Computed values

formula  symmetry  theory  TDDFT absorption depth at 30.4 nm [nm]  TDDFT absorption depth at 58.4 nm [nm]  30.4 nm reflectivity calculated with time-dependent DFT [%]  58.4 nm reflectivity calculated with time-dependent DFT [%]
LiPtAl2  #225  r2SCAN  21.7  22.3  0.60  7.1
VP2  #12  r2SCAN  55.7  12.6  0.17  37.7